Computed values

[r2SCAN + SOC] Co4Pd3 in I4/mmm: anisotropy constant K = 0.78 MJ/m³, magnetic anisotropy energy (MAE) = 0.11 meV per magnetic atom, magnetocrystalline anisotropy field μ₀H_A = 1.7 T, dimensionless magnetic hardness (κ) = 0.87, BH_max limit = 259 kJ/m³
[r2SCAN + SOC] MnAl2 in Cmmm: anisotropy constant K = 0.11 MJ/m³, magnetic anisotropy energy (MAE) = 0.029 meV per magnetic atom
[r2SCAN + SOC] AlTi2VO6 in P1: anisotropy constant K = 0.018 MJ/m³, magnetic anisotropy energy (MAE) = 0.0056 meV per magnetic atom
[r2SCAN + SOC] VAu8 in I4/mmm: anisotropy constant K = 0.11 MJ/m³, magnetic anisotropy energy (MAE) = 0.10 meV per magnetic atom
[r2SCAN + SOC] PbFCl-type GdOCl: anisotropy constant K = -0.12 MJ/m³, magnetic anisotropy energy (MAE) = -0.039 meV per magnetic atom
[r2SCAN + SOC] Mg2CoZn in Imm2: anisotropy constant K = 0.0007 MJ/m³, magnetic anisotropy energy (MAE) = 0.0003 meV per magnetic atom
[r2SCAN + SOC] Mn2Ni9Al in P4/mmm: anisotropy constant K = -0.18 MJ/m³, magnetic anisotropy energy (MAE) = -0.015 meV per magnetic atom
[r2SCAN + SOC] Sc2Co17 in R-3m: anisotropy constant K = -0.10 MJ/m³, magnetic anisotropy energy (MAE) = -0.0088 meV per magnetic atom
[r2SCAN + SOC] YNi3 in R-3m: anisotropy constant K = -0.27 MJ/m³, magnetic anisotropy energy (MAE) = -0.035 meV per magnetic atom
[r2SCAN + SOC] NaGdS2 in R-3m: anisotropy constant K = 0.019 MJ/m³, magnetic anisotropy energy (MAE) = 0.011 meV per magnetic atom
[r2SCAN + SOC] Ti2CrNiRh2Al2 in P-4m2: anisotropy constant K = -0.041 MJ/m³, magnetic anisotropy energy (MAE) = -0.014 meV per magnetic atom
[r2SCAN + SOC] Sc3Co2Ge3 in Cmcm: anisotropy constant K = 0.17 MJ/m³, magnetic anisotropy energy (MAE) = 0.069 meV per magnetic atom
[r2SCAN + SOC] Fe2CoNi8 in C2/m: anisotropy constant K = 0.18 MJ/m³, magnetic anisotropy energy (MAE) = 0.012 meV per magnetic atom, magnetocrystalline anisotropy field μ₀H_A = 0.35 T, dimensionless magnetic hardness (κ) = 0.36, BH_max limit = 264 kJ/m³
[r2SCAN + SOC] C16H12MnN8 in C2/c: anisotropy constant K = 0.0029 MJ/m³, magnetic anisotropy energy (MAE) = 0.0074 meV per magnetic atom
[r2SCAN + SOC] TaFe4B2 in Cmmm: anisotropy constant K = 0.47 MJ/m³, magnetic anisotropy energy (MAE) = 0.054 meV per magnetic atom, magnetocrystalline anisotropy field μ₀H_A = 0.79 T, dimensionless magnetic hardness (κ) = 0.52, BH_max limit = 437 kJ/m³
[r2SCAN + SOC] Cs2MnSnTe4 in Fddd: anisotropy constant K = 0.019 MJ/m³
[r2SCAN + SOC] Sc3Zr3FeBi2 in P-62m: anisotropy constant K = 0.16 MJ/m³, magnetic anisotropy energy (MAE) = 0.21 meV per magnetic atom
[r2SCAN + SOC] Hf3Zr3MnBi2 in P-62m: anisotropy constant K = 0.89 MJ/m³, magnetic anisotropy energy (MAE) = 1.1 meV per magnetic atom
[r2SCAN + SOC] Rh2MnAl in P4/mmm: anisotropy constant K = 0.15 MJ/m³, magnetic anisotropy energy (MAE) = 0.051 meV per magnetic atom
[r2SCAN + SOC] CrNiIr2 in Pmmm: anisotropy constant K = 5.59 MJ/m³, magnetic anisotropy energy (MAE) = 0.90 meV per magnetic atom
[r2SCAN + SOC] CaMnAl4 in Pmma: anisotropy constant K = 0.017 MJ/m³, magnetic anisotropy energy (MAE) = 0.011 meV per magnetic atom, magnetocrystalline anisotropy field μ₀H_A = 0.16 T, dimensionless magnetic hardness (κ) = 0.55
[r2SCAN + SOC] Mn2Co2Ni2InGa in P-4m2: anisotropy constant K = -0.011 MJ/m³, magnetic anisotropy energy (MAE) = -0.0011 meV per magnetic atom
[r2SCAN + SOC] Fe2CoPt6 in Fmmm: anisotropy constant K = 0.066 MJ/m³, magnetic anisotropy energy (MAE) = 0.018 meV per magnetic atom
[r2SCAN + SOC] Co5Pd in C2/m: anisotropy constant K = 0.70 MJ/m³, magnetic anisotropy energy (MAE) = 0.061 meV per magnetic atom, magnetocrystalline anisotropy field μ₀H_A = 1.1 T, dimensionless magnetic hardness (κ) = 0.58, BH_max limit = 522 kJ/m³
[r2SCAN + SOC] GdNbO4 in C2/c: anisotropy constant K = 0.017 MJ/m³, magnetic anisotropy energy (MAE) = 0.0079 meV per magnetic atom
[r2SCAN + SOC] Ni15Zn4Ge in P4/mmm: anisotropy constant K = 0.098 MJ/m³, magnetic anisotropy energy (MAE) = 0.0090 meV per magnetic atom, magnetocrystalline anisotropy field μ₀H_A = 0.73 T, dimensionless magnetic hardness (κ) = 1.04, BH_max limit = 23 kJ/m³
[r2SCAN + SOC] Ca3Ni8Sn in R3m: anisotropy constant K = 0.015 MJ/m³, magnetic anisotropy energy (MAE) = 0.0020 meV per magnetic atom
[r2SCAN + SOC] CrRh2Pd in P4/mmm: anisotropy constant K = -0.76 MJ/m³, magnetic anisotropy energy (MAE) = -0.26 meV per magnetic atom
[r2SCAN + SOC] Y2CoGa in P4/mmm: anisotropy constant K = -0.11 MJ/m³, magnetic anisotropy energy (MAE) = -0.057 meV per magnetic atom
[r2SCAN + SOC] MnPd5Al2 in I4/mmm: anisotropy constant K = -0.17 MJ/m³, magnetic anisotropy energy (MAE) = -0.12 meV per magnetic atom
[r2SCAN + SOC] goethite (FeO(OH)) in Pnma: anisotropy constant K = 0.16 MJ/m³, magnetic anisotropy energy (MAE) = 0.036 meV per magnetic atom [experimental value: magnetic anisotropy constant 0.06 MJ/m³ (α (goethite))]
[r2SCAN + SOC] Co6AlGe in P4/mmm: anisotropy constant K = 0.051 MJ/m³, magnetic anisotropy energy (MAE) = 0.0048 meV per magnetic atom, magnetocrystalline anisotropy field μ₀H_A = 0.11 T, dimensionless magnetic hardness (κ) = 0.21, BH_max limit = 93 kJ/m³